With PBEsol, we obtain for NaSn3 in Pm-3m (-1.2% uniaxial strain along [001]) a lowest optical phonon at the zone centre (negative if imaginary) of 52.55 cm⁻¹.

Calculations on InSe in I4/mcm with PET-OMAD-S (machine-learned potential) yield a lowest optical phonon at the zone centre (negative if imaginary) of -32.00 cm⁻¹.

With PBEsol, we obtain for HScO2 in Pmn21 a lowest optical phonon at the zone centre (negative if imaginary) of 156.6 cm⁻¹, a mean electronic relative permittivity of 4.224 and a long-wavelength refractive index (mean over directions) of 2.055.

With SevenNet-l3i5 (machine-learned potential), we obtain for SnGe$_2$O$_6$ in C2 a lowest optical phonon at the zone centre (negative if imaginary) of 100.4 cm⁻¹.

With GFN1-xTB (tight binding), we obtain for h-BN in P63/mmc a lowest optical phonon at the zone centre (negative if imaginary) of 18.85 cm⁻¹.

With PBEsol, we obtain for rhombohedral Sb in R-3m (+1% uniaxial strain along [11-20]) a lowest optical phonon at the zone centre (negative if imaginary) of 83.55 cm⁻¹.

Calculations on t-HfO$_2$ (+1.5% isotropic strain within the (001) plane) with PBEsol (remark: doubtful) yield a lowest optical phonon at the zone centre (negative if imaginary) of 39.26 cm⁻¹.

Calculations on Cu2InGaO4 in P-3m1 (+1.12% shear strain between [1-100] and [0001]) with SevenNet-l3i5 (machine-learned potential) yield a lowest optical phonon at the zone centre (negative if imaginary) of 46.67 cm⁻¹.

Calculations on ordered Ge$_{0.25}$Si$_{0.75}$ in P2$_1$/m (at 3 GPa) with GFN1-xTB (tight binding) yield a lowest optical phonon at the zone centre (negative if imaginary) of 33.27 cm⁻¹.

With PBEsol, we obtain for rosiaite-type CaSb$_2$O$_6$ (+2.25% [1$\bar{1}$00] uniaxial strain) a lowest optical phonon at the zone centre (negative if imaginary) of 136.8 cm⁻¹, a mean electronic relative permittivity of 3.645 and a long-wavelength refractive index (mean over directions) of 1.909.

With MACE-MPA-0 (machine-learned potential), we obtain for LiNi3Cu3Ga in Amm2 a lowest optical phonon at the zone centre (negative if imaginary) of 100.1 cm⁻¹.

With r2SCAN, we obtain for CdPdY in F$\bar{4}$3m a lowest optical phonon at the zone centre (negative if imaginary) of 114.7 cm⁻¹.

With PET-MAD-S 1.6+D3(BJ) (machine-learned potential), we obtain for ordered GaTe$_{0.25}$Se$_{0.5}$S$_{0.25}$ in P3m1 a lowest optical phonon at the zone centre (negative if imaginary) of 19.86 cm⁻¹.

Calculations on TlLaAsCl in R3m with PET-OMAD-S (machine-learned potential) yield a lowest optical phonon at the zone centre (negative if imaginary) of 53.88 cm⁻¹.

With GFN1-xTB (tight binding), we obtain for InGaN2 in R3m a lowest optical phonon at the zone centre (negative if imaginary) of 77.29 cm⁻¹.

With PET-MAD-S 1.6 (machine-learned potential), we obtain for Nb$_3$Ta$_2$CN$_4$ in Cm a lowest optical phonon at the zone centre (negative if imaginary) of 133.8 cm⁻¹.